Simulation summary

AuSb (space group Pnma), (001) slab, d_slab = 11.2 Å by r²SCAN (remark: doubtful) -> γ_surf 0.4 J/m²
C40 TaGe2 (space group P6422), (0001) slab, d_slab = 6.7 Å by GGA-PBEsol -> γ_surf 2.0 J/m²
Zn2ZrF8 (space group C2/m), (001) slab, d_slab = 4.3 Å by GGA-PBEsol -> γ_surf 0.2 J/m²
Nb4Ru5Zn (space group P4/mmm), (110) surface, 8.9 Å film by MACE-MPA-0 (machine-learned potential) -> γ_surf 1.8 J/m²
YZr2N3 (space group I4/mmm), (001) slab, d_slab = 7.0 Å by r2SCAN+D3(BJ) -> γ_surf 2.1 J/m²
V3Se4 (space group C2/m), (110) slab, d_slab = 12.8 Å by PET-OMat-S (machine-learned potential) (remark: not the ground state) -> γ_surf 0.7 J/m²
Co3Ni2 (space group R-3m), (10-11) surface, 8.5 Å film by EAM (force field) -> γ_surf 2.2 J/m²
Nb2Cu (space group P4/nmm), (100) slab, d_slab = 8.1 Å by GGA-PBEsol -> γ_surf 2.5 J/m²